- amorphous MoO3 with 4.1 OH per nm² (a model of molybdenum's native oxide), HfI4 adsorbed, 1.46 nm² cell: transition-state theory on optB88-vdW//r2SCAN+rVV10 (remark: not checked against measurements; includes a rearrangement of the surface; one patch of a glass that a learned potential made) Arrhenius activation energy of molecular desorption (250 °C) 1.42 eV, log10 of the rate constant of molecular desorption in s⁻¹ (150 °C) 1.2, log10 of the rate constant of molecular desorption in s⁻¹ (250 °C) 4.5, log10 of the rate constant of molecular desorption in s⁻¹ (350 °C) 6.7, log10 of the rate constant of molecular desorption in s⁻¹ (450 °C) 8.2
- a-SiO2 with an OH site density of 4.1 sites/nm², MoCl5 adsorbed on a full inhibitor layer of trimethoxy(propyl)silane (bound by Si(nPr)(OMe)3 + H* → SiC5H13O2* + CH4O; 2.8 per nm²), less one molecule per cell,, 1.45 nm² cell: transition-state theory on rev-vdW-DF2//r2SCAN+rVV10 (remark: not checked against measurements; one patch of a glass that a learned potential made; the slab has a lower form; with estimated vibrations) Arrhenius activation energy of molecular desorption (400 °C) 0.94 eV, log10 of the rate constant of molecular desorption in s⁻¹ (250 °C) 8.9, log10 of the rate constant of molecular desorption in s⁻¹ (400 °C) 10.9, log10 of the rate constant of molecular desorption in s⁻¹ (550 °C) 12.2
- pristine (100) surface of TiN, tricarbonyl(trimethylenemethane)ruthenium adsorbed on a full inhibitor layer of N,N-dimethylaniline (bound by PhNMe2 → C8H10N* + ½ H2; 2.2 per nm²), less one molecule per cell,, 1.78 nm² cell: transition-state theory on optB88-vdW//r2SCAN+rVV10 (remark: not checked against measurements; its electronic state is in doubt; with estimated vibrations) Arrhenius activation energy of molecular desorption (250 °C) 1.14 eV, log10 of the rate constant of molecular desorption in s⁻¹ (150 °C) 5.7, log10 of the rate constant of molecular desorption in s⁻¹ (250 °C) 8.4, log10 of the rate constant of molecular desorption in s⁻¹ (350 °C) 10.1
- amorphous Al2O3 slab with a surface OH density of 7.2 nm⁻² bearing the O-Ru(CO)3(tmm·H)* species from addition of Ru(tmm)(CO)3 to O-H*, H2 adsorbed, 1.11 nm² cell: transition-state theory on HSE06-D3(BJ)//r2SCAN+rVV10 (remark: not checked against measurements; one patch of a glass that a learned potential made; the precursor's own reaction is doubtful; the slab has a lower form) Arrhenius activation energy of molecular desorption (250 °C) 0.05 eV, log10 of the rate constant of molecular desorption in s⁻¹ (150 °C) 12.4, log10 of the rate constant of molecular desorption in s⁻¹ (250 °C) 12.6, log10 of the rate constant of molecular desorption in s⁻¹ (350 °C) 12.7, log10 of the rate constant of molecular desorption in s⁻¹ (450 °C) 12.7
- a-HfO2 with an OH site density of 6.7 sites/nm², HfI4 adsorbed on a full inhibitor layer of butylphosphonic acid (bound by BuPO3H2 + OH* → PC4H10O3* + H2O; 3.3 per nm²), 1.19 nm² cell: transition-state theory on ωB97M-V//r2SCAN+rVV10 (remark: not checked against measurements; one patch of a glass that a learned potential made; with estimated vibrations) Arrhenius activation energy of molecular desorption (250 °C) 0.63 eV, log10 of the rate constant of molecular desorption in s⁻¹ (150 °C) 10.3, log10 of the rate constant of molecular desorption in s⁻¹ (250 °C) 11.7, log10 of the rate constant of molecular desorption in s⁻¹ (350 °C) 12.7
- amorphous Si3N4 film surface with NH2 and NH site densities of 4.3 and 4.3 nm⁻², respectively, Mo(CO)6 adsorbed on a full inhibitor layer of CF3COOH (bound by CF3COOH + NH2* → C2O2F3* + NH3; 3.4 per nm²), less one molecule per cell,, 1.16 nm² cell: transition-state theory on ωB97M-V//r2SCAN+rVV10 (remark: not checked against measurements; one patch of a glass that a learned potential made; the slab has a lower form; with estimated vibrations) Arrhenius activation energy of molecular desorption (250 °C) 0.61 eV, log10 of the rate constant of molecular desorption in s⁻¹ (150 °C) 9.2, log10 of the rate constant of molecular desorption in s⁻¹ (250 °C) 10.6, log10 of the rate constant of molecular desorption in s⁻¹ (350 °C) 11.5
- clean W(110), bis(diethylamino)silane adsorbed on a full inhibitor layer of aniline (bound by aniline → C6H6N* + ½ H2; 2.0 per nm²), 1.48 nm² cell: transition-state theory on optB88-vdW//r2SCAN+rVV10 (remark: not checked against measurements; with estimated vibrations) Arrhenius activation energy of molecular desorption (250 °C) 1.79 eV, log10 of the rate constant of molecular desorption in s⁻¹ (150 °C) -0.8, log10 of the rate constant of molecular desorption in s⁻¹ (250 °C) 3.2, log10 of the rate constant of molecular desorption in s⁻¹ (350 °C) 6.0
- a-Ta2O5 with an OH site density of 4.7 sites/nm², MoCl5 adsorbed on a full inhibitor layer of acetylacetone (enol) (bound by Hacac + OH* → C5H7O2* + H2O; 3.1 per nm²), 1.27 nm² cell: transition-state theory on rev-vdW-DF2//r2SCAN+rVV10 (remark: not checked against measurements; one patch of a glass that a learned potential made; the slab has a lower form; with estimated vibrations) Arrhenius activation energy of molecular desorption (400 °C) 0.70 eV, log10 of the rate constant of molecular desorption in s⁻¹ (250 °C) 10.1, log10 of the rate constant of molecular desorption in s⁻¹ (400 °C) 11.6, log10 of the rate constant of molecular desorption in s⁻¹ (550 °C) 12.6